According to DFT (r2SCAN), Ni6In2N (P4/mmm, no. 123) has a states at the Fermi level of 0.70 per eV per atom. At the r2SCAN+rVV10 level, calcium bromide chloride (P3m1, no. 156) shows an electron density of states mass of 2.4 m_e, an effective density of conduction states at 300 K of 9.5e+19 per cm³, a distance to the next conduction band of 1.58 eV, a hole mass of 1.6 m_e, a hole density of states mass of 2.1 m_e and an effective density of valence states at 300 K of 7.4e+19 per cm³.